Mn3CuAu2Sn2 (Amm2)
functional: vdW-DF-C09
D(E) averaged from about 0.2 eV below to about 0.2 eV above E_F: 0.684 states/eV per atom
spin polarization near the Fermi level: -20.34 %
highest spin magnetic moment among all atomic sites: 3.149 μ_B

WO2 (P4_2/mnm), in the RuO2 lattice
functional: GGA-PBEsol
D(E) averaged from about 0.2 eV below to about 0.2 eV above E_F: 0.733 states/eV per atom

Si7C3 (R3m)
functional: revTPSS
D(E) averaged from about 0.2 eV below to about 0.2 eV above E_F: 0.210 states/eV per atom

zinc blende GaBi, (110)-plane biaxial strain: -3%
functional: RPBE
D(E) averaged from about 0.2 eV below to about 0.2 eV above E_F: 0.110 states/eV per atom
E(ε) − E(0): 12.54 meV/atom
average in-plane stress (tensile positive): -2.052 GPa

GeSb2Se4 (R-3m)
functional: GGA-PBEsol
remark: doubtful
D(E) averaged from about 0.2 eV below to about 0.2 eV above E_F: 0.340 states/eV per atom

SiC (P-6m2)
functional: GFN1-xTB (tight binding)
D(E) averaged from about 0.2 eV below to about 0.2 eV above E_F: 0.403 states/eV per atom
mean carrier speed at the Fermi energy: 5.711 10⁵ m/s
E − E_ZB: 1372 meV/atom

WMoCoB2 (Cmmm)
functional: GGA-PBEsol
D(E) averaged from about 0.2 eV below to about 0.2 eV above E_F: 0.651 states/eV per atom

MgCuPCl (Pmm2), uniaxial strain ∥ [100]: +0.75%
functional: LAK
D(E) averaged from about 0.2 eV below to about 0.2 eV above E_F: 0.226 states/eV per atom
mean carrier speed at the Fermi energy: 4.870 10⁵ m/s